First-principles data

Crystal & Space group & System & Method & Remark & Result \\
\hline
Cd5Zn2Se3Te4 & R3m & - & GGA-PBEsol & without LO-TO splitting & maximum zone-center phonon frequency (no LO-TO splitting) 219 cm^-1 \\
Ti2SnSiO8 & Imm2 & - & GGA-PBEsol & - & E_form -2.59 eV/atom \\
HgSe2 & Fm-3m & - & HSEsol & - & calculated electronic band gap 0.00 eV \\
Ti2CuAl & Pmmm & at 12 GPa & GGA-PBEsol & - & volume per atom 13.6 Å³ per atom \\